Simulation summary

We ran optB88-vdW on Cu3NbS4 in #121 (remark: doubtful: it includes the strain energy of another functional's geometry) and found that its E_form is -0.64 eV atom⁻¹.

When CdSSeSn in #160 is calculated with PET-OMAD-S (machine-learned potential), the E_form is -0.48 eV atom⁻¹.

When ordered AlP0.25As0.25Sb0.5 in #121 is calculated with MS2, the E_form is -0.41 eV atom⁻¹.

When AlGeNa in #129 is calculated with r2SCAN meta-GGA, the E_form is -0.26 eV atom⁻¹.

When B19 IrMo in #51 is calculated with DFT (PBEsol), the E_form is -0.35 eV atom⁻¹.

When AsMoSi in #129 is calculated with DFT (PBE), the E_form is -0.26 eV atom⁻¹.

When Ba2MgSe6W in #225 is calculated with DFT-LDA, the E_form is -1.13 eV atom⁻¹.

We ran MACE-MPA-0 (machine-learned potential) on CaCd2 in #191 and found that its E_form is -0.34 eV atom⁻¹.

We ran DFT (PBEsol) on ordered ZrTa0.5Nb0.5N2 in #187 and found that its E_form is -1.58 eV atom⁻¹.

We ran DFT (PBEsol) on ordered Hf0.5Ti0.5N in #187 and found that its E_form is -1.80 eV atom⁻¹.

When Hf3N4V in #221 is calculated with PET-OMat-S (machine-learned potential) (remark: not the ground state), the E_form is -1.60 eV atom⁻¹.

We ran r2SCAN meta-GGA on AgAl3IrNi in #99 and found that its E_form is -0.57 eV atom⁻¹.